Simulation summary

r2SCAN with HSE06 band edges gives the point defect Bi_{Ag} in AgBiSCl₂ (Cmcm) (remark: further charges may be stable) a double donor level (+2/+1) above Ev of 1.69 eV and a double donor level (+2/+1) below Ec of 0.28 eV. hybrid DFT (HSE06) predicts that the (0001) La₂MgVO₆ surface (R3̄) (top layer LaO₃, then V, from the bulk band edges) has a CBM depth below vacuum of 1.91 eV. r2SCAN with HSE06 band edges predicts that the point defect Li_{Sr} in Sr₃B₆O₁₁F₂ (P2₁) (2a site at x = 0.02, y = 0, z = 0.24, growth conditions giving the lowest defect formation energy) (remark: further charges may be stable) has an E_f(q = 0, EF = E_VBM) of 2.12 eV and an E_f(q = -1, EF = E_VBM) of 3.92 eV. DFT (r2SCAN) predicts that the (001) NaGdO₂ surface (I4₁/amd) (top layer O, then NaGd) has an energy of occupied surface states above the valence band maximum of 0.56 eV, an unoccupied surface-state position below the conduction band edge of 0.85 eV and an isotropic part of the surface stress tensor (positive for tension) of 1.8 N/m. r2SCAN with HSE06 band edges predicts that the point defect N_{O} in schafarzikite-type MgSb₂O₄ (8g (0.18, 0.68, 0.25), in the defect's most favourable growth limit) has an E_f(q = +2, EF = E_VBM) of 2.64 eV, an E_f(q = 0, EF = E_VBM) of 2.89 eV and an E_f(q = -1, EF = E_VBM) of 4.24 eV. DFT (r2SCAN) predicts that Fe and Ga on each other's sites in L12 Fe3Ga (Pm-3m) (charge: 0) has a formation energy of a pair of neighbouring anti-site defects of 1.33 eV. r2SCAN+rVV10 predicts that the (101̄0) Ba₃TeS₂ surface (P3̄m1) (top layer half a plane of BaTe, then BaS) has an energy of occupied surface states above the valence band maximum of 0.19 eV and an isotropic part of the surface stress tensor (positive for tension) of 0.1 N/m. r2SCAN with HSE06 band edges predicts that Se vacancy in Cu2CdSiSeS3 (Cm) has a full width at half maximum of the emission band at 300 K for hole capture at charge -1 of 0.38 eV. DFT (r2SCAN) predicts that the point defect V_{Fe} (q = 0) in γ′-Fe₃PtN (Fe-rich) has a defect formation energy without geometry optimisation of 1.24 eV and a Δμ_tot of -1.8 μ_B. r2SCAN+rVV10 predicts that the (131) surface of Y3PTe2 (C2/m) (ending in Y over YPTe2) has a surface energy of 0.72 J/m2. hybrid DFT (HSE06) gives the (110) Cu₂GaAlTe₄ surface (I4̄) (top layer CuAlTe₂, then CuGaTe₂, from the bulk band edges) a CBM depth below vacuum of 3.73 eV. r2SCAN+rVV10 gives the (101̄) BaSr₅Te₆ surface (C2/m) (top layer BaSr₅Te₆, then BaSr₅Te₆) an isotropic part of the surface stress tensor (positive for tension) of 0.6 N/m. r2SCAN with HSE06 band edges predicts that the point defect V_{Fe} in FePS (P2₁/c) (remark: further charges may be stable) has a triple donor level (+3/+2) above Ev of 0.38 eV, a triple donor level (+3/+2) below Ec of 0.82 eV, a double donor level (+2/+1) above Ev of 0.63 eV, a double donor level (+2/+1) below Ec of 0.57 eV, a donor level (+1/0) above Ev of 0.97 eV and a donor level (+1/0) below Ec of 0.23 eV. r2SCAN with HSE06 band edges gives the point defect La_{Ca} in CaPdP₂O₇ (Imma) (under the most favorable growth conditions for the defect) (remark: further charges may be stable) an E_f(q = +1, EF = E_VBM) of -0.20 eV. DFT (r2SCAN) predicts that the (10-10) surface of hexagonal Mn3Ge (P63/mmc) (ending in MnGe over 2 Mn) has a surface energy of 1.14 J/m2. hybrid DFT (HSE06) gives Zr₂Te₄O₁₁Br₂ (P1̄) a calculated monolayer energy gap of 4.34 eV.